DFT results

When Mn7H4P6O24 (space group P-1, no. 2) is calculated with r2SCAN+U, the saturation magnetisation μ_0M_s is 0.13 T.